At the DFT-r2SCAN level, AlN (space group Fm-3m) (+2.4% biaxial strain in the (001) plane) shows a density of 4.024 g/cm³, a mean distance to the nearest neighbour of 1.983 Å, a shortest distance from Al to its first shell of neighbours of 1.983 Å, a longest distance from Al to its first shell of neighbours of 2.065 Å and a strain normal to the (001) plane of -1.689 %. When unstrained AlN (2H, P63mc) is measured, the density is 3.26 g/cm³.
At the DFT-r2SCAN level, Pb7SnTe8 (space group P4/mmm) shows a density of 7.776 g/cm³, a mean distance to the nearest neighbour of 3.245 Å, a lattice constant a of 6.515 Å, a lattice constant c of 13.03 Å and a mean distance from the Te site to its 6 nearest neighbours of 3.258 Å.
According to DFT-PBEsol, TaAsP (space group P4/nmm) has a density of 10.03 g/cm³, a mean distance to the nearest neighbour of 2.594 Å, a lattice constant a of 3.533 Å, a lattice constant c of 7.607 Å and a mean distance from the Ta site to its 9 nearest neighbours of 2.661 Å.
According to DFT-r2SCAN, CaCd2PdPt (space group Cmcm) has a density of 8.759 g/cm³, a mean distance to the nearest neighbour of 2.765 Å, a lattice constant a of 5.891 Å, a lattice constant b of 12.36 Å, a lattice constant c of 5.900 Å and a mean distance from the Cd site to its 8 nearest neighbours of 2.852 Å.
According to DFT-r2SCAN, CaPt4YZn2 (space group P-6m2) has a density of 11.50 g/cm³, a mean distance to the nearest neighbour of 2.696 Å, a lattice constant a of 4.363 Å, a lattice constant c of 9.109 Å and a mean distance from the Zn site to its 6 nearest neighbours of 2.617 Å.
At the DFT-r2SCAN level, ordered Ge0.75Sn0.25O2 (space group Cmmm) shows a density of 6.443 g/cm³, a mean distance to the nearest neighbour of 1.901 Å, a lattice constant a of 6.313 Å, a lattice constant b of 6.408 Å, a lattice constant c of 5.920 Å and a mean distance from the Sn site to its 6 nearest neighbours of 2.027 Å.
According to DFT-HSE06, SrTiF6 (space group Fm-3m) has a density of 2.621 g/cm³, a mean distance to the nearest neighbour of 1.938 Å, a lattice constant a of 8.583 Å and a mean distance from the Ti site to its 6 nearest neighbours of 1.869 Å.
According to DFT-r2SCAN, AlMg3 (space group Pm-3m) has a density of 2.007 g/cm³, a mean distance to the nearest neighbour of 3.080 Å, a lattice constant a of 4.356 Å and a mean distance from the Mg site to its 12 nearest neighbours of 3.080 Å.
According to DFT-HSE06, HgZnSe2 (space group Pmc21) has a density of 6.735 g/cm³, a mean distance to the nearest neighbour of 2.521 Å, a lattice constant a of 4.174 Å, a lattice constant b of 7.277 Å, a lattice constant c of 6.882 Å and a mean distance from the Hg site to its 4 nearest neighbours of 2.664 Å.
At the DFT-r2SCAN level, Fe3Al2Si (space group P4/mmm) shows a density of 6.013 g/cm³, a mean distance to the nearest neighbour of 2.427 Å, a lattice constant a of 2.764 Å, a lattice constant c of 9.023 Å and a mean distance from the Fe site to its first shell of neighbours of 2.584 Å.
At the r2SCAN+rVV10 level, Br2Cl3IPb3 (space group R3) shows a density of 5.482 g/cm³, a mean distance to the nearest neighbour of 2.955 Å, a lattice constant a of 7.618 Å, a lattice constant c of 18.35 Å, a mean distance from I to its 3 nearest neighbours of 3.215 Å and a mean distance from Br to its 3 nearest neighbours of 3.045 Å.
At the DFT-r2SCAN level, GaNiPdTi (space group F-43m) shows a density of 8.532 g/cm³, a mean distance to the nearest neighbour of 2.614 Å, a lattice constant a of 6.037 Å and a mean distance from the Ga site to its 8 nearest neighbours of 2.614 Å.
At the DFT-r2SCAN level, AsMgTl (space group P4/nmm) shows a density of 6.583 g/cm³, a mean distance to the nearest neighbour of 2.871 Å, a lattice constant a of 4.581 Å and a mean distance from the As site to its 9 nearest neighbours of 3.096 Å.
According to DFT-PBEsol, NiW (space group Pmma) has a density of 15.60 g/cm³, a mean distance to the nearest neighbour of 2.585 Å, a lattice constant a of 4.254 Å, a lattice constant b of 2.631 Å, a lattice constant c of 4.614 Å and a mean distance from the Ni site to its 12 nearest neighbours of 2.626 Å.
At the DFT-PBEsol level, GdMoN3 (space group Cmcm) shows a density of 7.243 g/cm³, a mean distance to the nearest neighbour of 1.950 Å, a lattice constant a of 3.445 Å, a lattice constant b of 13.06 Å, a lattice constant c of 6.017 Å and a mean distance from the Gd site to its 5 nearest neighbours of 2.402 Å.
At the DFT-r2SCAN level, Zn3N2 (space group P-3m1) shows a density of 6.834 g/cm³, a mean distance to the nearest neighbour of 2.081 Å, a lattice constant a of 3.334 Å, a lattice constant c of 5.659 Å and a mean distance from the Zn site to its first shell of neighbours of 2.180 Å. As measured, Zn3N2 (cubic D5_3 type, Ia-3) has a density of 6.22 g/cm³.
At the DFT-r2SCAN level, Cd2CuGaS4 (space group I-4) shows a density of 4.647 g/cm³, a mean distance to the nearest neighbour of 2.359 Å, a lattice constant a of 5.622 Å, a lattice constant c of 10.99 Å and a mean distance from the Cd site to its 4 nearest neighbours of 2.545 Å.
According to DFT-HSE06, ScAgTe2 (space group P3m1) has a density of 5.776 g/cm³, a mean distance to the nearest neighbour of 2.807 Å, a lattice constant a of 4.256 Å, a lattice constant c of 7.478 Å and a mean distance from the Te site to its first shell of neighbours of 2.905 Å.
According to DFT-r2SCAN, AsNbP5Ta2V3 (space group Cm) has a density of 7.817 g/cm³, a mean distance to the nearest neighbour of 2.441 Å, a lattice constant a of 11.59 Å, a lattice constant b of 3.256 Å, a lattice constant c of 9.829 Å and a β of the conventional cell of 106.4 °.
At the DFT-r2SCAN level, C2V2W (space group R-3m) shows a density of 9.588 g/cm³, a mean distance to the nearest neighbour of 2.041 Å, a lattice constant a of 2.988 Å, a lattice constant c of 20.81 Å and a mean distance from the W site to its 6 nearest neighbours of 2.180 Å.
At the HSE06+D3 level, ordered Hf0.25Zr0.75I2 (space group R3m) shows a density of 6.617 g/cm³, a mean distance to the nearest neighbour of 2.892 Å, a lattice constant a of 7.513 Å, a lattice constant c of 22.60 Å and a mean distance from the I site to its 3 nearest neighbours of 2.901 Å.
According to DFT-r2SCAN, Si4TaTi2Zr (space group Pm) has a density of 6.401 g/cm³, a mean distance to the nearest neighbour of 2.505 Å, a lattice constant a of 5.085 Å, a lattice constant b of 3.696 Å, a lattice constant c of 6.629 Å and a β of the conventional cell of 90.79 °.
According to DFT-r2SCAN, MnPd5 (space group P4/mmm) (remark: not the ground state) has a density of 10.87 g/cm³, a mean distance to the nearest neighbour of 2.713 Å, a lattice constant a of 2.814 Å, a lattice constant c of 11.32 Å and a mean distance from the Pd site to its 12 nearest neighbours of 2.776 Å.
According to DFT-r2SCAN, ordered InAs0.6Sb0.4 (space group Imm2) (remark: doubtful: two programs disagree under PBEsol) has a density of 5.574 g/cm³.